single Ru adatom on Mo(110) with Sn in a quarter of its top layer by r2SCAN+rVV10 (remark: not checked against measurements; the added element's arrangement is assumed) → E_a for hopping along the fast-diffusion direction 1.251 eV, activation energy for adatom exchange with a surface atom 0.845 eV
single tungsten adatom on tungsten (110) with antimony on a quarter of the top-layer lattice sites by PBEsol (remark: not checked against measurements; the adatom is metastable, as it's lower once it enters or rearranges the surface; it may sink or react before it hops; the adatom is partly embedded, or the surface buckles under it; the added element's arrangement is assumed) → E_a for hopping along the fast-diffusion direction 1.296 eV, activation energy for adatom exchange with a surface atom 0.208 eV
isolated tungsten adatom on the (0001) surface of ruthenium subjected to 1.5% tensile biaxial strain by RPBE (remark: not checked against measurements) → E_a for hopping along the fast-diffusion direction 0.594 eV
Al/GaN(10-10) (single adatom, bare surface) by PBEsol (remark: the same calculation in r2SCAN+rVV10 missed its lab check on barriers) → E_a for hopping along the fast-diffusion direction 0.311 eV, hopping diffusion barrier along the second easiest direction 1.419 eV
single Zn adatom on a pseudomorphic Zn bilayer on the Cu(111) surface by RPBE (remark: not checked against measurements; the added element's arrangement is assumed) → E_a for hopping along the fast-diffusion direction 0.032 eV
lone Ru adatom on two epitaxial Pt monolayers strained to the in-plane lattice of the underlying Ir(111) by RPBE (remark: not checked against measurements; the added element's arrangement is assumed) → E_a for hopping along the fast-diffusion direction 0.167 eV
isolated molybdenum adatom on the (0001) surface of cobalt subjected to 1.5% tensile biaxial strain by RPBE (remark: not checked against measurements; functionals disagree on its spin) → E_a for hopping along the fast-diffusion direction 0.317 eV
single Mo adatom on Ta(110) with Pb in a quarter of its top layer by PBEsol (remark: not checked against measurements; the adatom is metastable, as it's lower once it enters or rearranges the surface; the added element's arrangement is assumed) → E_a for hopping along the fast-diffusion direction 1.401 eV, activation energy for adatom exchange with a surface atom 0.707 eV
single manganese adatom on the clean tantalum-terminated (0001) surface of θ-TaN by RPBE (remark: the same calculation in r2SCAN+rVV10 missed its lab check on barriers) → E_a for hopping along the fast-diffusion direction 0.056 eV
Co/TiN(100) (single adatom, bare surface) by RPBE (remark: the same calculation in r2SCAN+rVV10 missed its lab check on barriers; the program warned about an electronic state; functionals disagree on its spin) → E_a for hopping along the fast-diffusion direction 0.239 eV